DFT results

Calculations on a (110)-oriented surface of tetrataenite (NiFe) (14.0 Å film) with PBEsol yield a density of states within about 0.2 eV of the Fermi level of 0.843 states/eV per atom, a spin polarisation near the Fermi level of -41.81 % and a largest spin moment on one atom of 2.887 μB.

Calculations on a (110) film of Al1 N1 (about 11 Å thick, with Sc for the outermost Al) with PBE yield an electron affinity of 1.7 eV.

With r2SCAN+rVV10, we obtain for a sheet of 3R-NbS2 (4 layers) a density of states within about 0.2 eV of the Fermi level of 0.904 states/eV per atom.

Calculations on the (10-10) hexagonal CsCdBr3 surface (19.8 Å film) with r²SCAN yield an electron affinity of 2.4 eV.

With PBEsol, we obtain for the (100) tetragonal C2 Ge1 Si3 surface (#119) (6.5 Å film) a mean distance to the nearest neighbour of 1.945 Å, a distance between the film's outermost nuclei of 5.688 Å and a shortest distance between two atoms of 1.821 Å.

Calculations on Sn_Al in tetragonal Al1 As4 Ga1 In2 (#82) (1 in 4) with PET-OMat-S (machine-learned potential) yield a substitution energy of 1.0 eV.

Calculations on the (11-20) surface of Al4P3Sb (R3m) (6.0 Å film) with PBEsol (remark: doubtful) yield a density of states within about 0.2 eV of the Fermi level of 0.105 states/eV per atom.

Calculations on the (10-10) trigonal C3 Nb2 Ta1 surface (#164) (10.9 Å film) with PET-OMAD-S (machine-learned potential) yield a surface energy of 3.4 J/m2.

Calculations on Ti_Hf in a sheet of Hf1 Pt1 Se2 Te2 (1 in 6) with PBEsol yield a lattice constant a of 3.763 Å, a lattice constant b of 6.207 Å, a height between the outermost atoms of 3.661 Å, a mean distance from the doped site to its 8 nearest neighbours of 2.790 Å and a change in area per atom of -0.850 %.

Calculations on hexagonal N6 Ta5 V1 (#174) with MACE-MPA-0 (machine-learned potential) yield a volume of 11 Å³/atom.

With PET-OMAD-S (machine-learned potential), we obtain for the (100) surface of AgCu2AuSn2 (I4mm) (6.2 Å film) a surface energy of 0.9 J/m2.

Calculations on Ge substituting for In in InAlS3 (R32) (1 in 6) with PBE+D3(BJ) (remark: doubtful) yield a net spin moment of the cell of 0.249 μB and a largest spin moment on one atom of 0.043 μB.